Simulation summary

Q: What does LDA give for the neutral S vacancy (V<sub>S</sub>) in PbSnSTe in R3m, #160 (supercell size: 28 atoms, reference: pure elements)?
A: The defect formation enthalpy ΔH<sub>f</sub> is 2.2 eV.

Q: What does SevenNet-l3i5 (machine-learned potential) give for the neutral Zr vacancy (V<sub>Zr</sub>) in zirconium oxide in Ccce, #68 (+2% biaxial (110) strain, 24-atom supercell, Zr-rich conditions)?
A: The defect formation enthalpy ΔH<sub>f</sub> is 15.7 eV.

Q: What does PBEsol give for the neutral Lu vacancy (V<sub>Lu</sub>) in LuNiP in F-43m, #216 (supercell size: 24 atoms, reference: pure elements)?
A: The defect formation enthalpy ΔH<sub>f</sub> is 1.4 eV.

Task: estimate the PBE result for the neutral Ti vacancy (V<sub>Ti</sub>) (site 3 of 3) in TiSiC<sub>2</sub> in P3m1, #156 (supercell size: 36 atoms, reference: pure elements) (remark: doubtful: it includes the strain energy of another functional's geometry).
Answer: defect formation enthalpy ΔH<sub>f</sub> 7.3 eV

Task: estimate the PBE+D2 result for a neutral B interstitial in CaB6 in Pm-3m (56-atom cell, B-rich) (remark: doubtful: it includes the strain energy of another functional's geometry).
Answer: defect formation enthalpy ΔH<sub>f</sub> 3.6 eV

Q: What does vdW-DF-cx give for the neutral Zr vacancy (V<sub>Zr</sub>) in rock salt zirconium(III) nitride (32-atom host supercell, N-rich regime) (remark: doubtful: it includes the strain energy of another functional's geometry)?
A: The defect formation enthalpy ΔH<sub>f</sub> is -0.3 eV.

Q: What does r²SCAN give for the neutral Rh vacancy (V<sub>Rh</sub>) in L21 MnRh<sub>2</sub>Ti (supercell size: 32 atoms, reference: pure elements) (remark: doubtful: it includes the strain energy of another functional's geometry)?
A: The defect formation enthalpy ΔH<sub>f</sub> is 2.1 eV.

Q: What does r²SCAN give for the neutral H interstitial (H<sub>i</sub>) in A15 Nb<sub>3</sub>Ga (32-atom host supercell, Nb-rich regime)?
A: The defect formation enthalpy ΔH<sub>f</sub> is -0.3 eV.

Q: What does GFN1-xTB (tight binding) give for a neutral lattice vacancy (V<sub>Ge</sub>) in 2H-germanium (supercell size: 36 atoms, reference: pure elements)?
A: The defect formation enthalpy ΔH<sub>f</sub> is 0.8 eV.
In experiments on Ge (Fd-3m), the vacancy formation energy is 192.9 kJ/mol, or 1.999 eV.

Task: estimate the PET-OMat-S (machine-learned potential) result for the neutral Sr vacancy (V<sub>Sr</sub>) (12-fold site) in Ba<sub>3</sub>Sr<sub>3</sub>GaBiO<sub>2</sub> in P-4m2, #115 (supercell size: 30 atoms, reference: pure elements).
Answer: defect formation enthalpy ΔH<sub>f</sub> 0.2 eV

Task: estimate the PET-OMAD-S (machine-learned potential) result for the neutral Mo vacancy (V<sub>Mo</sub>) in MoSi<sub>3</sub>C<sub>4</sub> in P3m1, #156 (supercell size: 32 atoms, reference: pure elements).
Answer: defect formation enthalpy ΔH<sub>f</sub> 2.9 eV

Q: What does PBE give for a neutral O vacancy (site 2 of 8) in MgZn7O8 in Pm (32-atom cell, from the pure elements)?
A: The defect formation enthalpy ΔH<sub>f</sub> is 4.2 eV.

Q: What does PBE give for the neutral H interstitial (H<sub>i</sub>) in aluminium oxide in R-3, #148 (40-atom host supercell, O-rich regime) (remark: doubtful: it includes the strain energy of another functional's geometry)?
A: The defect formation enthalpy ΔH<sub>f</sub> is 4.7 eV.

Q: What does PBE+D3(BJ) give for the neutral H interstitial (H<sub>i</sub>) in Mg<sub>3</sub>ZnO<sub>4</sub> in P4/mmm, #123 (in-plane strain: +1.6% biaxial, plane: (001), cell size: 32 atoms, μ<sub>i</sub> = μ<sub>i</sub>(pure element)) (remark: doubtful: it includes the strain energy of another functional's geometry)?
A: The defect formation enthalpy ΔH<sub>f</sub> is 2.8 eV.

Task: estimate the r²SCAN result for neutral Al on the Cu site (Al<sub>Cu</sub>) in LuCu<sub>4</sub>Al<sub>8</sub> in Immm, #71 (supercell size: 26 atoms, reference: pure elements) (remark: doubtful: it includes the strain energy of another functional's geometry).
Answer: defect formation enthalpy ΔH<sub>f</sub> 1.3 eV

Task: estimate the LDA result for the neutral Ti vacancy (V<sub>Ti</sub>) in Ti<sub>4</sub>Co<sub>7</sub>Ge<sub>6</sub> in Im-3m, #229 (supercell size: 34 atoms, reference: pure elements) (remark: doubtful: it includes the strain energy of another functional's geometry).
Answer: defect formation enthalpy ΔH<sub>f</sub> 3.2 eV

Task: estimate the SevenNet-0 (machine-learned potential) result for a neutral W-on-Hf antisite (3-fold site) in Hf2W2AlC3 in P-3m1 (48-atom cell, from the pure elements).
Answer: defect formation enthalpy ΔH<sub>f</sub> 1.0 eV

Task: estimate the PBE result for the neutral Sc vacancy (V<sub>Sc</sub>) in rock salt scandium(III) nitride (32-atom host supercell, N-rich regime).
Answer: defect formation enthalpy ΔH<sub>f</sub> 5.3 eV

Task: estimate the PBEsol result for neutral Sb on the As site (Sb<sub>As</sub>) in Ga<sub>2</sub>SbAs in P-4m2, #115 (supercell size: 32 atoms, reference: pure elements).
Answer: defect formation enthalpy ΔH<sub>f</sub> 0.4 eV

Task: estimate the MACE-MPA-0 (machine-learned potential) result for the neutral Zr vacancy (V<sub>Zr</sub>) in Zr<sub>3</sub>O in R-3c, #167 (32-atom host supercell, O-rich regime).
Answer: defect formation enthalpy ΔH<sub>f</sub> 0.6 eV

Task: estimate the MACE-MPA-0 (machine-learned potential) result for a neutral Zn self-interstitial (Zn<sub>i</sub>) in Zn<sub>2</sub>SSe in P-4m2, #115 (supercell size: 32 atoms, reference: pure elements).
Answer: defect formation enthalpy ΔH<sub>f</sub> 2.2 eV

Task: estimate the r2SCAN+rVV10 result for the neutral Cu interstitial (Cu<sub>i</sub>) in GeSi<sub>2</sub>O<sub>6</sub> in C2, #5 (supercell size: 36 atoms, reference: pure elements) (remark: doubtful: it includes the strain energy of another functional's geometry).
Answer: defect formation enthalpy ΔH<sub>f</sub> 3.4 eV

Q: What does LDA give for neutral In on the Se site (In<sub>Se</sub>) in β-indium(II) selenide (32-atom host supercell, Se-rich regime)?
A: The defect formation enthalpy ΔH<sub>f</sub> is 3.5 eV.

Q: What does PBEsol give for neutral Sb on the Ru site (Sb<sub>Ru</sub>) in Ru<sub>3</sub>Sb in Pm-3m, #221 (32-atom host supercell, Sb-rich regime)?
A: The defect formation enthalpy ΔH<sub>f</sub> is 0.3 eV.

Task: estimate the PET-OMat-S (machine-learned potential) result for the neutral Sb vacancy (V<sub>Sb</sub>) (next to 3 Al and 1 Ga) in Ga<sub>2</sub>AlAsSb<sub>2</sub> in P3m1, #156 (supercell size: 24 atoms, reference: pure elements).
Answer: defect formation enthalpy ΔH<sub>f</sub> 2.8 eV

Task: estimate the MACE-MPA-0 (machine-learned potential) result for the neutral O vacancy (V<sub>O</sub>) (site 4 of 6) in MgSnO<sub>2</sub> in Pm, #6 (supercell size: 24 atoms, reference: pure elements) (remark: doubtful: it includes the strain energy of another functional's geometry).
Answer: defect formation enthalpy ΔH<sub>f</sub> 4.2 eV

Q: What does LDA give for the neutral Ga vacancy (V<sub>Ga</sub>) in Sc<sub>3</sub>GaC in Pm-3m, #221 (supercell size: 35 atoms, reference: pure elements) (remark: doubtful: it includes the strain energy of another functional's geometry)?
A: The defect formation enthalpy ΔH<sub>f</sub> is 3.8 eV.

Task: estimate the LDA result for a neutral Al self-interstitial (Al<sub>i</sub>) in 2H-aluminium nitride (48-atom host supercell, Al-rich regime) (remark: doubtful: it includes the strain energy of another functional's geometry).
Answer: defect formation enthalpy ΔH<sub>f</sub> 8.6 eV

Q: What does r2SCAN+D3(BJ) give for neutral Cd on the Zn site (Cd<sub>Zn</sub>) (site 2 of 2) in CdZnO<sub>2</sub> in P3m1, #156 (supercell size: 32 atoms, reference: pure elements) (remark: doubtful: it includes the strain energy of another functional's geometry)?
A: The defect formation enthalpy ΔH<sub>f</sub> is 0.9 eV.

Q: What does PBEsol give for a neutral S-on-Se antisite (site 1 of 2) in a sheet of Hf3S4Se2 (27-atom cell, from the pure elements) (remark: doubtful: it includes the strain energy of another functional's geometry)?
A: The defect formation enthalpy ΔH<sub>f</sub> is -0.5 eV.

Task: estimate the PBEsol result for the neutral N vacancy (V<sub>N</sub>) (site 3 of 4) in YSc<sub>2</sub>N<sub>3</sub> in P2/m, #10 (supercell size: 24 atoms, reference: pure elements).
Answer: defect formation enthalpy ΔH<sub>f</sub> 3.5 eV

Task: estimate the PET-MAD-S 1.6 (machine-learned potential) result for a neutral C vacancy in rock-salt TaC in Fm-3m (32-atom cell, Ta-rich).
Answer: defect formation enthalpy ΔH<sub>f</sub> -0.8 eV